Simulation summary

compound, symmetry, system, method, result
Cs3Pb4Cl12, Im-3, -, r2SCAN+rVV10, reflectance (450 nm) 10 %; reflectance (550 nm) 10 %; reflectance (633 nm) 8 %; reflectance (650 nm) 8 %
CsGdTeSe, "P6₃mc, hexagonal", 155Gd Mössbauer spectrum, r2SCAN+rVV10, isomer shift against a source in SmPd3 (Gd) 0.54 mm/s; quadrupole coupling (Gd) 1.22 mm/s; field gradient Vzz (Gd) 2.76 ×10²¹ V/m²; field gradient's asymmetry (Gd) 0.07
Sr2Bi2S5, P-3m1, -, r2SCAN+rVV10 shifted to the HSE06 gap, calculated onset above band gap 0.53 eV; onset of direct absorption at 10 per μm 2.85 eV; direct absorption at 589 nm 0.46 per μm; efficiency of an ideal solar cell 0.5 μm thick by direct absorption 14.9 %
PaRuP (protactinium ruthenium phosphide), "P6̄m2, hexagonal", -, r2SCAN meta-GGA, wavelength (dip in reflectance) 740 nm; reflectance (dip in reflectance) 49 %